Simulation summary

GGA-PBEsol gives TaNbC [P3m1] a V/N of 14 Å^3/atom.